Simulation summary

Mg2SiO4 [Cmc21], B substituting for Si, 1 in 6 by r2SCAN -> net spin magnetic moment per cell 1 μ_B, maximum local spin moment 0.597 μ_B
Nb₅SrO₈ [P4/m], neutral vacancy on the O sublattice (V_O) (site 1 of 2), supercell of 28 atoms by r2SCAN -> average outward breathing displacement of the defect's nearest neighbours 0.026 angstrom, greatest distance moved by any host atom 0.139 angstrom
Zn₂HgSe₃ [Cc], Bi substituting for Hg (Bi_Hg), 1-in-6 replacement by HSE06 -> computed maximum gap around the Fermi energy 1.412 eV, computed energy gap between occupied and unoccupied states 0.000 eV
PtSr₂H₆ [Cmce], neutral H self-interstitial (Hᵢ), supercell of 36 atoms by Hartree-Fock (remark: doubtful) -> net spin magnetic moment per cell 0.000 μ_B, maximum local spin moment 0.000 μ_B
tetragonal YC2 [I4/mmm], O substituting for C, 1 in 16 by LDA (remark: doubtful: it includes the strain energy of another functional's geometry) -> substitution energy -2.98 eV
Zn₃Hf₂Sc [P4/mmm] by HSE12s -> computed VBM–CBM gap 0.00 eV
Cu₂Pd₆Ge [P6̄2m], (101̄0)-oriented surface, 6.3 Å thin film by r2SCAN -> DOS near EF (about ±0.2 eV) 0.482 states/eV per atom
InZnPd₂ [Fm3̄m], (110)-oriented surface, 11.1 Å thin film by LDA -> work function 4.89 eV